Simulation summary

amorphous GeSe2, reaction Ge-Se + NH3 → Ge-NH2 + H-Se of one molecule with one Ge-Se bond, at one 2.38 Å bond picked as typical, with the attacked Ge bonded to 4 Se, and the leaving Se to 2 Ge at an angle of 80° to the bond, with the molecule beside it, before it reacts | r²SCAN+rVV10 (remark: a learned potential made the glass) | distance from the attacked Ge to the leaving Se: 2.38 Å | distance from the attacked Ge to the molecule's N: 3.32 Å | distance from the molecule's N to the transferred H: 1.02 Å | distance from the leaving Se to the transferred H: 3.54 Å